* Ba2HfTiRh2Sb4 in C222: HISS+SOC theoretical band gap 0.00 eV
* CrTe₂ in Cmcm: r²SCAN+rVV10 theoretical band gap 0.00 eV
* antiperovskite Ca3NBi in Pm-3m, at 2 GPa: r²SCAN+rVV10 theoretical band gap 0.65 eV
* Pb₃HgS₃Se in Pmmm: HSE06 theoretical band gap 0.00 eV
* BaCaIrAgN in Imma, +1% biaxial strain in the (001) plane, other dimensions held: HSE06 theoretical band gap 0.00 eV
* CuAu-type InAgS₂: HSE06 theoretical band gap 1.33 eV [expt.: InAgS2 (chalcopyrite, I-42d): band gap 1.87 eV (direct)]
* Ti₂LiIO₆ in R3: r²SCAN+rVV10 theoretical band gap 0.59 eV
* InLu₃Mg₂ in P3̄m1: LDA theoretical band gap 0.00 eV
* CuBa₂O₂Br in R3̄m: LDA theoretical band gap 2.21 eV
* CdCu₂SiSeSTe₂ in P1: r²SCAN theoretical band gap 0.85 eV
* Hg₄CdMgTe₆ in P3m1, +0.5% isotropic strain within the (0001) plane: MN15 theoretical band gap 1.20 eV
* In₂Pd₃Ni in P3̄m1, keeping the NiCu₃In₂ lattice: HISS theoretical band gap 0.00 eV